Q: What does LAK on r²SCAN geometries give for an O atom (bonded to 3 In; 3.20 Å from the defect) at interstitial H (charge +1; as a hydroxyl; nearest metals In at 2.5 Å, In at 2.5 Å, In at 2.6 Å, In at 3.1 Å and Ga at 3.3 Å) in a-InGaZnO (In:Ga:Zn = 3:2:1) (remark: such values missed their lab check; a learned potential made the glass; the sign means little, as η is near 1)?
A: The quadrupole coupling C_Q of ¹⁷O is 3.87 MHz.

Q: What does r2SCAN meta-GGA give for Zn impurity in NiSi2 (Fm-3m) (rich limits from the elemental reference phases or the onset of spontaneous vacancy formation, neglecting secondary compound phases) (remark: not checked against measurements)?
A: The equilibrium activation energy of diffusion as an interstitial, from its most stable site (Ni-rich) is 5.78 eV and the equilibrium activation energy of diffusion as an interstitial, from its most stable site (Si-rich) is 5.61 eV.